Computed values

r²SCAN predicts that the Sr-Ga compound Sr₂Ga₃ in #63 has a mean density of states in a window of roughly ±0.4 eV centred on EF of 0.531 states/eV per atom.
BLYP predicts that the Pt-Co-Cu-Al compound Pt₄CoCuAl₆ in #139 has a mean density of states in a window of roughly ±0.4 eV centred on EF of 0.347 states/eV per atom.
optB88-vdW predicts that Ge6C in R3m has a mean density of states in a window of roughly ±0.4 eV centred on EF of 0.093 states/eV per atom.
BEEF-vdW predicts that WMoCrC3 in P3m1 has a mean density of states in a window of roughly ±0.4 eV centred on EF of 0.265 states/eV per atom.
r²SCAN predicts that Ru substituting for Zr in rock-salt ZrN in Fm-3m (3.7% Ru) has a mean density of states in a window of roughly ±0.4 eV centred on EF of 0.331 states/eV per atom.
r²SCAN predicts that Cd substituting for Ag in Zr5AgSn3 in P63/mcm (1 in 4) has a mean density of states in a window of roughly ±0.4 eV centred on EF of 0.694 states/eV per atom.
GGA-PBEsol predicts that a Hf-for-Zr substitution (14-fold site) in Zr-Ti-Bi compound Zr₆TiBi₂ in #189 (8.33% Hf) has a mean density of states in a window of roughly ±0.4 eV centred on EF of 0.809 states/eV per atom.
r²SCAN predicts that an Al-for-Cu substitution in CuNi₂TeO₆ in #146 (1 in 4) (remark: doubtful: the cells may differ in a second way, such as a distortion that only some of them made, so their differences needn't come from the stated change) has a mean density of states in a window of roughly ±0.4 eV centred on EF of 0.142 states/eV per atom.
optPBE-vdW predicts that TaSn4Se10 in P-3m1 has a mean density of states in a window of roughly ±0.4 eV centred on EF of 0.206 states/eV per atom.
mBEEF gives a neutral Y-on-La antisite (site 3 of 3) in La-Y-Co compound La₇YCo₃ in #143 (33-atom cell) a mean density of states in a window of roughly ±0.4 eV centred on EF of 1.098 states/eV per atom.
GGA-PBEsol gives the Hf-Zr-Cu compound HfZr₂Cu in #123 a mean density of states in a window of roughly ±0.4 eV centred on EF of 0.868 states/eV per atom.
GGA-PBEsol predicts that InAlS2 in I4/mcm has a mean density of states in a window of roughly ±0.4 eV centred on EF of 0.091 states/eV per atom.
HSE predicts that the W-Ni-Cu-Al compound W₂NiCuAl₄ in #47 has a mean density of states in a window of roughly ±0.4 eV centred on EF of 0.351 states/eV per atom.
rMGGAC gives hafnium iron phosphide (Hf₄FeP) in #124 a mean density of states in a window of roughly ±0.4 eV centred on EF of 0.815 states/eV per atom.
HSEsol predicts that a neutral Hf vacancy in HfTiMo2N4 in C2/m (32-atom cell) has a mean density of states in a window of roughly ±0.4 eV centred on EF of 0.354 states/eV per atom.
r²SCAN predicts that a neutral Ga-on-Ti antisite in Ti-Ga compound Ti₂Ga₅ in #127 (42-atom cell) has a mean density of states in a window of roughly ±0.4 eV centred on EF of 0.476 states/eV per atom.